According to HSE06 ΔSCF on r2SCAN+rVV10 geometries, a C atom (bonded to 3 H and Al; C-Al 1.95 Å) of intact adsorbed AlMe2Cl on low quartz SiO2(10-10) with 7.6 vicinal hydroxyls per nm² (adsorption density 0.76 nm⁻²) (remark: its lab check passed, but had no case like this) has a core-level C 1s binding energy (from the vacuum level of the adsorbate-free surface, calibrated to one measured line) of 288.64 eV.
At the r2SCAN ΔSCF on r2SCAN+rVV10 geometries level, a C atom (in CF; bonded to F, and to O and Hf of the surface) of reacted CF2 (split into CF (on Hf and O) and F (on Hf)) on bare monoclinic-phase HfO2 (-111) substrate (adsorption density 0.76 nm⁻²) (remark: its lab check passed, but had no case like this; other products may be lower; less sure, as electrons probably drifted into a level that the hole pulls down) shows a core-level C 1s binding energy (from the vacuum level of the adsorbate-free surface, calibrated to one measured line) of 293.60 eV.